First-principles data

Compound	Symmetry	System	Method	Remark	Result
tetragonal Ti4CrPd3	P4/mmm, no. 123	neutral Pd vacancy (VPd) (13-fold site), 32-atom cell	MS0	-	density of states N(E) averaged over approximately EF ± 0.4 eV 1.066 states/eV per atom
triclinic Ti2Pt2SeS3Te4	P1, no. 1	-	r²SCAN+rVV10	-	mass per unit volume 6.986 g/cm³; mean NN distance 2.479 Å; unit-cell edge length a 7.026 Å; unit-cell parameter b 7.035 Å; length of lattice vector c 7.276 Å; Se–neighbour distance averaged over the 3 closest atoms 2.550 Å
monoclinic Li2TlAsSe3S	Cm, no. 8	-	SevenNet-0 (machine-learned potential)	doubtful: it relaxed to a cell whose proportions differ from the given one's by over 8%	bulk modulus 18 GPa
fluorite calcium difluoride	-	Cu substitutional on Ca (CuCa), 1 in 8	DFT (PBEsol)	-	total spin magnetic moment of the cell 1 μB; largest local magnetic moment (spin contribution) 0.725 μB